[r2SCAN] KCu2S3 (Cmcm), (111) surface: surface energy = 0.33 J m-2
[HSE06] TlSO3F (Pnma): volume per atom = 17.6 Å3/atom
[r2SCAN] Fe₆₅Si₆₃ (Pm3̄m): mass density = 6.91 g/cm^3, cohesive energy of the solid = 4.93 eV/atom, electronic density of states at the Fermi level N(E_F) = 0.111 per eV per atom
[PBEsol] Sc2GaAl (Fm-3m), (111) surface: surface energy = 1.46 J m-2
[r2SCAN] DyRh2P2 (P4/nmm), (111) surface: surface energy = 1.15 J m-2
[r2SCAN] Ni3ZnN (Pm-3m), (310) surface, no spin: workfunction = 4.78 eV
[r2SCAN+rVV10] ZrTl₄S₄ (P1̄): mass density = 7.27 g/cm^3, signed distance to the hull of all other phases (positive above) = -23 meV/atom, cohesive energy of the solid = 4.03 eV/atom
[r2SCAN] PdLi (P6̄m2), (101̄1) surface plane: surface energy = 1.17 J m-2